{"formula": "the aqueous half-reaction [MoO2Cl2(H2O)2] + e⁻ ⇌ [MoOCl2(OH)2(H2O)]⁻", "xc": "ωB97M-V/SMD//B3LYP-D4 with no outer waters and a literature proton hydration energy", "remark": "this method missed its lab check; the method's mean absolute error on like measurements is 0.49 V", "standard reduction potential E° versus the standard hydrogen electrode [V]": 0.59}
{"formula": "aqueous half-reaction [Sn(H2O)6]⁴⁺ + 2 e⁻ ⇌ [Sn(H2O)5]²⁺ + H2O", "xc": "r2SCAN-D4/SMD//B3LYP-D4 with 12 explicit outer waters", "remark": "the method's mean absolute error on like measurements is 0.30 V", "standard reduction potential E° versus the standard hydrogen electrode [V]": 0.43}
{"formula": "aqueous half-reaction [RuF2(H2O)4]²⁺ + e⁻ ⇌ [RuF2(H2O)4]⁺", "xc": "ωB97M-V/C-PCM//B3LYP-D4 with no outer waters and a literature proton hydration energy", "remark": "the same calculation in ωB97M-V/SMD missed its lab check", "standard reduction potential E° versus the standard hydrogen electrode [V]": 2.61}
{"formula": "aqueous half-reaction [Sn(C6H4O2)(OH)2(H2O)2] + 2 e⁻ ⇌ [Sn(C6H4O2)(OH)2]²⁻ + 2 H2O", "case": "ligand, in any protonation state: catecholate", "xc": "PBE0-D3(BJ)/SMD//B3LYP-D4 with 12 explicit outer waters", "remark": "the method's mean absolute error on like measurements is 0.19 V", "standard reduction potential E° versus the standard hydrogen electrode [V]": -0.40}
{"formula": "aqueous half-reaction [Mn(NH3)(H2O)5]³⁺ + H2O + e⁻ ⇌ [Mn(NH3)(H2O)6]²⁺", "xc": "LC-ωPBE-D3(BJ)/SMD//B3LYP-D4 with no outer waters and a literature proton hydration energy", "remark": "the same calculation in ωB97M-V/SMD missed its lab check; the method's mean absolute error on like measurements is 0.44 V", "standard reduction potential E° versus the standard hydrogen electrode [V]": 1.71}
{"formula": "aqueous half-reaction [Co(C2H7NO)(H2O)4]³⁺ + e⁻ ⇌ [Co(C2H7NO)(H2O)4]²⁺", "case": "ligand, in any protonation state: ethanolamine", "xc": "PBE0-D3(BJ)/SMD//B3LYP-D4 with 12 explicit outer waters", "remark": "the method's mean absolute error on like measurements is 0.19 V", "standard reduction potential E° versus the standard hydrogen electrode [V]": 1.62}
{"formula": "half-reaction [VOCl2(H2O)3]⁺(aq) + H⁺(aq) + e⁻ → [VCl2(OH)(H2O)3]⁺(aq)", "xc": "r2SCAN-D4/SMD//B3LYP-D4 with no outer waters", "remark": "the same calculation in ωB97M-V/SMD missed its lab check; the method's mean absolute error on like measurements is 0.26 V", "standard reduction potential E° versus the standard hydrogen electrode [V]": 0.53}
{"formula": "aqueous half-reaction [Ru(HO2)(H2O)5]³⁺ + e⁻ ⇌ [Ru(HO2)(H2O)5]²⁺", "case": "ligand, in any protonation state: peroxide", "xc": "PBE0-D3(BJ)/SMD//B3LYP-D4 with no outer waters and a literature proton hydration energy", "remark": "the same calculation in ωB97M-V/SMD missed its lab check; the method's mean absolute error on like measurements is 0.38 V; a structure keeps a stray imaginary mode; a ligand is largely a radical, so the oxidation state is only formal", "standard reduction potential E° versus the standard hydrogen electrode [V]": 1.84}
{"formula": "aqueous half-reaction [Cu(OH)3(H2O)] + H2O + H⁺ + e⁻ ⇌ [Cu(OH)2(H2O)3]", "xc": "PBE0-D3(BJ)/SMD//B3LYP-D4 with 12 explicit outer waters", "remark": "the method's mean absolute error on like measurements is 0.19 V", "standard reduction potential E° versus the standard hydrogen electrode [V]": 2.17}
{"formula": "aqueous half-reaction [Co(OH)3(H2O)3] + e⁻ ⇌ [Co(OH)3(H2O)]⁻ + 2 H2O", "xc": "ωB97M-V/SMD//B3LYP-D4 with no outer waters and a literature proton hydration energy", "remark": "this method missed its lab check; the method's mean absolute error on like measurements is 0.49 V", "standard reduction potential E° versus the standard hydrogen electrode [V]": 1.07}
{"formula": "aqueous half-reaction [SnF2(OH)2(H2O)2] + 2 H⁺ + 2 e⁻ ⇌ [SnF2(H2O)] + 3 H2O", "xc": "ωB97M-V/SMD//B3LYP-D4 with 12 explicit outer waters", "remark": "the method's mean absolute error on like measurements is 0.19 V", "standard reduction potential E° versus the standard hydrogen electrode [V]": 0.14}
{"formula": "the aqueous half-reaction [Cu(NH2OH)(H2O)5]²⁺ + e⁻ ⇌ [Cu(NH2OH)(H2O)3]⁺ + 2 H2O", "case": "ligand, in any protonation state: hydroxylamine", "xc": "r2SCAN-D4/SMD//B3LYP-D4 with 12 explicit outer waters", "remark": "the method's mean absolute error on like measurements is 0.30 V", "standard reduction potential E° versus the standard hydrogen electrode [V]": 0.11}